Calculated properties

PbAl2SnO6 (space group Imm2); DFT (PBE); cell volume per atom: 11.0 Å^3/atom
scandium indium gallium nitride (Sc3InGa2N6) (space group C2); DFT (r2SCAN); formation energy: -1.10 eV atom⁻¹
intermetallic Tm3Co6Hg2 (space group Im-3m); DFT (PBE); formation energy: -0.06 eV atom⁻¹
C1 Ge2 Si1 (space group P-4m2), +1.5% uniaxial strain along [100]; DFT (PBE); lowest zone-center optical phonon frequency (negative if imaginary): 126.3 1/cm
ordered GaSe0.5S0.5 (space group P-6m2), -2.4% uniaxial strain along [11-20]; PBE+D3(BJ); strain energy per atom: 4.232 meV per atom; uniaxial stress (+ tensile, − compressive): -2.371 GPa
Ba3TaTi2O9 (space group P4/mmm), at 3 GPa; DFT (r2SCAN); D(E) averaged from about 0.4 eV below to about 0.4 eV above E_F: 0.188 states/eV per atom
zirconium tungsten carbide (Zr2W2C3) (space group R3m), +0.5% biaxial strain in the (0001) plane; DFT-LDA; D(E) averaged from about 0.2 eV below to about 0.2 eV above E_F: 0.458 states/eV per atom
CsCl-type RuSi (space group Pm-3m); vdW-DF-C09 (remark: without LO-TO splitting); highest optical phonon frequency at Γ: 235 1/cm
ordered TaSi0.5Ge1.5 (space group Amm2); RPBE; cell volume per atom: 16.5 Å^3/atom
platinum palladium nickel germanide (Pt2PdNiGe4) (space group Pm); vdW-DF-cx; formation energy: -0.38 eV atom⁻¹
cristobalite-type BPO4 (space group I-4), -1.5% uniaxial strain along [110]; DFT (PBE); average strain perpendicular to the loading direction: 0.142 %
intermetallic CoFe (space group P-6m2), +2% uniaxial strain along [0001], other dimensions held; DFT (PBEsol) (remark: doubtful); D(E) averaged from about 0.2 eV below to about 0.2 eV above E_F: 1.796 states/eV per atom; ⟨v_F⟩: 2.525 10⁵ m/s; strain energy per atom: 7.101 meV per atom; uniaxial stress (+ tensile, − compressive): 11.04 GPa
B2 La1 O6 Sc1 (space group R-3), -0.75% uniaxial strain along [11-20]; vdW-DF-C09; computed band gap: 4.75 eV
Al1 As1 Ga1 P1 (space group Pmm2), +2.4% biaxial strain in the (010) plane, other dimensions held; HSE06@PBE; computed minimum direct band gap: 2.058 eV
strontium zirconium titanium oxide (Sr2ZrTiO6) (space group P4mm); SevenNet-l3i5 (machine-learned potential); cell volume per atom: 13.7 Å^3/atom
ordered Cd0.5Hg0.5Te (space group P-4m2); PET-MAD-S 1.6 (machine-learned potential); stiffness matrix element C44: 14.54 GPa; isotropic Poisson ratio (VRH): 0.388; polycrystalline longitudinal sound velocity: 2.756 km/s; shear sound speed (polycrystalline): 1.181 km/s; Debye temperature (elastic): 121.0 K